Calculated properties

mTASK predicts that SrSnO3 (strontium stannate) (#74) (ε_[010] = +3.6%, uniaxial) has a conduction-band effective mass of 0.32 mₑ. PET-OMAD-S (machine-learned potential) predicts that HfMo2N2 (Immm) has an atomic volume of 11.7 Å3/atom.